PBEsol+DMFT run on LaPd3S4 (space group Pm-3n) finished: largest persistent d-electron local moment in the paramagnet = 0.073 μ_B, highest instantaneous on-site magnetic moment of the d electrons = 0.833 μ_B
r2SCAN run on Ga6AlAs4Sb3 (space group Cm, No. 8), silicon-on-antimony substitution (site 3 of 3), 1 in every 9 substituted finished: lattice parameter a = 7.142 Å, length of lattice vector b = 4.125 Å, cell length c = 23.83 Å, average bond length at the dopant site (4 nearest neighbors) = 2.395 Å, volumetric strain based on volume per atom = -1.615 %